RPBE//rev-vdW-DF2 predicts that the reaction RuCp2(g) + 5/2 AlH(CH3)2(g) → RuAl(s) + 3/2 Al(CH3)3(g) + 7/2 CH3CCH(g) (remark: this method missed its lab check, putting depositions too far uphill) has a ZPE-uncorrected reaction energy (electronic energies only) of 1.77 eV, a Gibbs free energy of reaction at 200 °C and 1 bar partial pressure of each gas of 0.38 eV, a Gibbs free energy of reaction at 300 °C and 1 bar partial pressure of each gas of 0.07 eV and a Gibbs free energy of reaction at 400 °C and 1 bar partial pressure of each gas of -0.24 eV. optB88-vdW//rev-vdW-DF2 predicts that the reaction Rh(C2H4)2(acac)* → Rh(CH3C(O)CHC(CH2)O)(C2H4)2* + H* on Rh(211) precovered with 5.6 Al per nm² (1.78 nm² cell, acac: acetylacetonate) (remark: the same calculation in rev-vdW-DF2 missed its lab check on clean surfaces' barriers) has a transition-state energy referenced to the vapor-phase reactant of -2.25 eV. HSE06-D3(BJ)//r²SCAN+rVV10 predicts that the reaction Ga-O-H* + InMe3 → Ga-O-InMe2* + CH4 (next cycle's ligand exchange; following O-H* + GaMe3 → O-GaMe2* + CH4 and then O-GaMe2* + H2O → O-GaMe(OH)* + CH4 and then O-GaMe(OH)* + H2O → O-Ga(OH)2* + CH4; the grafted Ga is bonded to one O and one OH of the surface) on (101)-oriented alpha-cristobalite SiO₂ with a silanol number of 4.9 OH/nm2 (all single silanols) (1.63 nm² cell) (remark: not checked against measurements; the reference surface relaxed to a lower form; the starting fragment isn't quite the equation's) has a reactant adsorption energy (negative if bound) of -1.05 eV, an E(separated products) − E(separated reactants) of -1.81 eV, an E(adsorbed products before desorption) − E(separated reactants) of -1.79 eV and an energy required to desorb the gaseous product of -0.02 eV. HSE06 ΔSCF on r²SCAN+rVV10 geometries gives a surface Zr atom (bonded to 6 O and H, and to C of the adsorbate; 1.3 Å below the adsorbate-free surface's top heavy atom) beside intact adsorbed InMe3 on hydroxylated monoclinic ZrO2(-111), with 4.5 bridging OH per nm² (coverage 0.75 per nm²) (remark: its lab check passed, but had no case like this; its calibration, in a metal, may not carry over; a bond of the surface opens; less sure for a transition metal in a compound) a Zr 3d5/2 core ionization energy (relative to the vacuum level of the surface with no adsorbate, calibrated using one experimental peak) of 186.46 eV. HSE06 predicts that interstitial O₂ in a-InGaZnO with In:Ga:Zn = 3:1:2 (at a site beside a void where it rests at charge 0 as a triplet O2 molecule, with O bonded to Zn at 2.27 Å, and O bonded to Zn at 2.13 Å, Fermi level at the conduction band minimum, against O2 gas) (remark: a learned potential made the glass; not checked against measurements, and a related check on crystals missed; without dispersion; one site in one model; includes a lasting rearrangement of the glass) has a defect formation energy E^f[X^q] for q = -1 of 0.51 eV and a defect formation energy E^f[X^q] for q = -2 of 0.26 eV. r²SCAN on HSE06 geometries gives Hf on Al's site next to interstitial H in wurtzite AlN [P63mc] (charge +1, spin 1/2, about Cs symmetry, nucleus: Al with 4 N at 1.88 to 1.90 Å, 4.06 Å from the atom with the most spin) (remark: this charge is never the stable one; the isotropic part lacks core polarization) a ²⁷Al isotropic hyperfine coupling constant of 21.4 MHz and a ²⁷Al anisotropic hyperfine constant b (A∥ = a + 2b) of 2.24 MHz. r²SCAN ΔSCF on r²SCAN+rVV10 geometries gives a surface Ti atom (bonded to 5 O, and to Cl of the adsorbate; 0.8 Å below the adsorbate-free surface's top heavy atom; one of 3 alike) beside intact adsorbed HfCl4 on clean anatase TiO₂(101) (coverage 0.86 per nm²) (remark: its lab check passed, but had no case like this; less sure for a transition metal in a compound) an initial-state Ti 2p3/2 chemical shift referenced to the substrate signal of -0.01 eV. r²SCAN ΔSCF gives an In atom (neighbours O at 2.05, 2.12, 2.16, 2.18 and 2.20 Å; nearest metal In at 3.17 Å; 2.13 Å from the defect) at an O vacancy (charge +2; the missing O was bonded to 4 In; nearest metals In at 2.1 Å, In at 2.1 Å, In at 2.6 Å, In at 3.0 Å and In at 3.5 Å) in amorphous In2O3 (remark: not checked against measurements; a learned potential made the glass; without the cell's charged background, about 0.2 eV higher per unit of positive charge) an In 3d core-level binding energy shift relative to the In average in the defect-free film of 0.12 eV. r2SCAN predicts that a Zn atom (neighbours O at 1.94, 2.01 and 2.04 Å; H at 1.66 Å; nearest metal Zn at 2.73 Å; 1.66 Å from the defect) at an O vacancy holding two H (charge 0; as two H on metals; the missing O was bonded to 4 Zn; nearest metals Zn at 1.9 Å, Zn at 1.9 Å, Zn at 2.3 Å, Zn at 2.4 Å and Zn at 3.1 Å) in amorphous InZnO_x (In/Zn = 1/5) (remark: such values missed their lab check; a learned potential made the glass) has a C_Q (e²qQ/h) of ⁶⁷Zn of 9.4 MHz and an asymmetry ηQ of the quadrupole coupling tensor of 0.83. r2SCAN gives an extra Ir atom in amorphous Ta3N5 (charge +1, mean over cells' lowest sites) (remark: this method missed its lab check; a learned potential made the glass) a separation of the iridium atom from its closest neighbor of 2.00 angstrom. r2SCAN predicts that a dangling bond on an N atom bonded to three Ga, near Si₃N₄/polar-GaN interfaces (0.9 Å into the GaN from interface 2, the N face, (000-1), of GaN against Si3N4, total charge 0, reaction: N• + H2 → N-H + H) (remark: one path at one site in one model; not checked against measurements) has a reaction energy ΔEr with non-interacting reactants and non-interacting products of 0.05 eV. PBE0-D3(BJ)/SMD//B3LYP-D4 predicts that the Si–O bond-breaking step in the wet etching of SiO₂ (modeled by the SiF₃-OSi(OH)₃ cluster) by CH3COOH(aq) (3 further explicit waters, etchant at 1 mol/L, associative path) (remark: this method missed its lab check; the change with temperature is unreliable) has a common logarithm of the transition-state theory (TST) rate per bond per second in 1 molar etchant at 80 °C of 3.1. r²SCAN ΔSCF gives an Al dopant on a Zn site paired with a H interstitial defect in cubic zinc sulphide (charge 0, atom: S with 1 Al at 2.32 Å and 3 Zn at 2.34 to 2.37 Å, 2.3 Å from the defect) (remark: such values missed their lab check, which had only other elements) a S 2p core-level shift relative to the perfect crystal of 0.06 eV, an initial-state S 2p binding-energy shift with respect to the pristine crystal of 0.02 eV and a ΔEB(S 2p) due to final-state effects (vs. the pristine host) of 0.04 eV. PBEsol ΔSCF on r²SCAN geometries gives an O dopant on a P site paired with an O dopant on a P site in gallium phosphide (charge +2, atom: O with 3 Ga at 1.98 to 2.03 Å, part of the defect) (remark: such values missed their lab check; one k-point can split like atoms by about 0.3 eV) an O 1s binding energy minus that of oxygen substituting for phosphorus in charge state +1 of 0.25 eV. PBEsol gives the band of the B-H stretch of BH bonded to B and Si (one mode per cell) at the reacting site after the step Si-H* + B2H6 → Si-B2H5* + H2 on hydrogen-terminated silicon (100)-(2×1) with one hydrogen atom at each end of every dimer (1.2 nm² cell) (remark: the product may have lower forms) a vibrational frequency in the harmonic approximation of 2555 cm^-1. PBEsol on rescaled r²SCAN geometries (VASP) predicts that Ir_Ag at the (111) CTB in silver [Fm3̄m] (remark: not checked against measurements) has a segregation energy at the site closest to the fault plane (negative = bound) of 0.042 eV and an E_seg at the most stable site near the fault, negative for binding of 0.024 eV.